Calculated properties

r2SCAN meta-GGA run on Ti2Co (space group I4/mmm, no. 139) finished: lattice constant a = 3.004 Å, lattice constant c = 9.605 Å, density = 5.926 g/cm³, mean distance to the nearest neighbour = 2.593 Å
PET-OMat-S (machine-learned potential) run on ordered AgIn0.5Ga0.5Te2 (space group I-4, no. 82), at 8 GPa finished: volume = 28.8 Å³ per atom